Compound  Space group  Theory  Magnitude of the spin contribution to the europium magnetic moment in the presence of SOC [μB]  Magnitude of the spin contribution to the plutonium magnetic moment in the presence of SOC [μB]  Magnitude of the spin contribution to the nitrogen magnetic moment in the presence of SOC [μB]  Total spin moment M_spin with spin–orbit coupling (SOC) [μB per formula unit]
EuPuN2  R-3m  r2SCAN  6.50  3.70  0.23  10.82